DFT results

| crystal | space group | system | functional | result |
|---|---|---|---|---|
| PtVTa₂ | P4/mmm | - | r²SCAN | (ρλ)_ab 8.142 10⁻¹⁶ Ω m²; ρλ along the c-axis 11.16 10⁻¹⁶ Ω m² |
| SnGaZn₂Ba | I4mm | - | PBEsol | (ρλ)_ab 17.47 10⁻¹⁶ Ω m²; ρλ along the c-axis 18.38 10⁻¹⁶ Ω m²; polycrystalline Poisson's ratio ν (Hill average) 0.271; aggregate compressional wave velocity V_P 3.720 km/s; v_t (polycrystal) 2.086 km/s; Debye characteristic temperature from elastic data 243.2 K |
| Ir₂Ru | I4/mmm | with the lattice vectors of RuPt₂ | PBEsol | (ρλ)_ab 4.276 10⁻¹⁶ Ω m²; ρλ along the c-axis 5.916 10⁻¹⁶ Ω m² |
| Ag₃ZrY₂ | P-3m1 | - | PBEsol | (ρλ)_ab 10.79 10⁻¹⁶ Ω m²; ρλ along the c-axis 11.60 10⁻¹⁶ Ω m²; polycrystalline Poisson's ratio ν (Hill average) 0.386; aggregate compressional wave velocity V_P 3.905 km/s; v_t (polycrystal) 1.680 km/s; Debye characteristic temperature from elastic data 202.5 K |
| Pt₃Ca₂Sb | R-3m | - | PBEsol | (ρλ)_ab 20.97 10⁻¹⁶ Ω m²; ρλ along the c-axis 9.249 10⁻¹⁶ Ω m²; polycrystalline Poisson's ratio ν (Hill average) 0.306; aggregate compressional wave velocity V_P 4.232 km/s; v_t (polycrystal) 2.239 km/s; Debye characteristic temperature from elastic data 276.7 K |
| SnCu₃ | I4/mmm | - | PBEsol | (ρλ)_ab 8.931 10⁻¹⁶ Ω m² |
| ZnAg₂Sr | R-3m | - | r²SCAN | (ρλ)_ab 10.20 10⁻¹⁶ Ω m²; ρλ along the c-axis 25.78 10⁻¹⁶ Ω m² |
| YSrSi | P4/nmm | - | PBEsol | (ρλ)_ab 19.36 10⁻¹⁶ Ω m²; ρλ along the c-axis 23.60 10⁻¹⁶ Ω m²; polycrystalline Poisson's ratio ν (Hill average) 0.307; aggregate compressional wave velocity V_P 4.132 km/s; v_t (polycrystal) 2.180 km/s; Debye characteristic temperature from elastic data 235.1 K |
| Al₂CuTi | P4/mmm | - | r²SCAN | (ρλ)_ab 15.55 10⁻¹⁶ Ω m²; ρλ along the c-axis 9.948 10⁻¹⁶ Ω m² |
| VTiN | P4/nmm | - | PBEsol | (ρλ)_ab 9.370 10⁻¹⁶ Ω m²; ρλ along the c-axis 17.63 10⁻¹⁶ Ω m²; polycrystalline Poisson's ratio ν (Hill average) 0.264; aggregate compressional wave velocity V_P 8.587 km/s; v_t (polycrystal) 4.865 km/s; Debye characteristic temperature from elastic data 729.2 K |
| AlWNb | I4mm | - | r²SCAN | (ρλ)_ab 22.06 10⁻¹⁶ Ω m²; ρλ along the c-axis 15.03 10⁻¹⁶ Ω m² |
| ZrAgCd2 | P4/mmm | on the lattice of ZrAgIn2 | r²SCAN | (ρλ)_ab 10.50 10⁻¹⁶ Ω m²; ρλ along the c-axis 9.357 10⁻¹⁶ Ω m² |
| GaPt₂Zn | I4/mmm | - | r²SCAN | (ρλ)_ab 16.33 10⁻¹⁶ Ω m²; ρλ along the c-axis 6.842 10⁻¹⁶ Ω m² |
| AlCaBa₂ | P4mm | - | r²SCAN | (ρλ)_ab 21.04 10⁻¹⁶ Ω m²; ρλ along the c-axis 35.41 10⁻¹⁶ Ω m² |
| TiScMg | P3m1 | with the lattice vectors of MgScZr | PBEsol | (ρλ)_ab 17.49 10⁻¹⁶ Ω m²; ρλ along the c-axis 35.56 10⁻¹⁶ Ω m² |
| WVZr | P4/nmm | - | PBEsol | (ρλ)_ab 6.481 10⁻¹⁶ Ω m²; ρλ along the c-axis 11.74 10⁻¹⁶ Ω m²; polycrystalline Poisson's ratio ν (Hill average) 0.396; aggregate compressional wave velocity V_P 4.336 km/s; v_t (polycrystal) 1.802 km/s; Debye characteristic temperature from elastic data 237.6 K |